Q: What does rev-vdW-DF2 give for a bilayer of WSSe (S-W-Se from the bottom) midway between AbA BcB and AbA CaC stacking (sites lettered from the bottom, anions in capitals) (remark: not checked against measurements; sensitive to the choice of valence shells)?
A: The ΔE relative to AbA BcB stacking is 19.51 meV per unit cell and the vertical distance between the nearest atomic planes of adjacent layers is 3.230 Å.

Q: What does rev-vdW-DF2 give for parallel-stacked bilayer MoSe2 at the midpoint of the sliding path from AbA BcB to AbA CaC (biaxial strain of +2%, stacking sequence read from the bottom up, capital letters denote anions) (remark: not checked against measurements; sensitive to the choice of valence shells)?
A: The ΔE relative to AbA BcB stacking is 19.08 meV per unit cell and the vertical distance between the nearest atomic planes of adjacent layers is 3.243 Å.

Task: estimate the r2SCAN+rVV10 result for parallel-stacked bilayer WSe2 at the midpoint of the sliding path from AbA BcB to AbA CaC (biaxial strain of -2%, stacking sequence read from the bottom up, capital letters denote anions) (remark: not checked against measurements).
Answer: ΔE relative to AbA BcB stacking 13.20 meV per unit cell and vertical distance between the nearest atomic planes of adjacent layers 3.419 Å

Task: estimate the r2SCAN+rVV10 result for a parallel bilayer of WS2 with its upper layer shifted 1/6 of the cell's long diagonal from AbA AbA stacking (at -2% biaxial strain, sites lettered from the bottom, anions in capitals, AbA BcB is at 1/3) (remark: not checked against measurements).
Answer: ΔE relative to AbA BcB stacking 38.17 meV per unit cell, vertical distance between the nearest atomic planes of adjacent layers 3.481 Å and potential step (top vacuum minus bottom vacuum) -7.8 mV

Q: What does optB86b-vdW give for a parallel bilayer of MoS2 in AbA AbA stacking (at -2% biaxial strain, sites lettered from the bottom, anions in capitals) (remark: not checked against measurements; sensitive to the choice of valence shells)?
A: The ΔE relative to AbA BcB stacking is 63.51 meV per unit cell and the vertical distance between the nearest atomic planes of adjacent layers is 3.645 Å.

Task: estimate the HSE06-D3(BJ) on r2SCAN+rVV10 geometries result for a MoSSe monolayer stacked on a WSe2 monolayer in the AbA CaC configuration with its Se-Mo-S planes running upward (sites labeled bottom to top, uppercase for anions and lowercase for cations, strained to the same lattice parameter) (remark: not checked against measurements; sensitive to the layer spacing, which this method didn't relax).
Answer: ΔE relative to AbA BcB stacking 1.44 meV per unit cell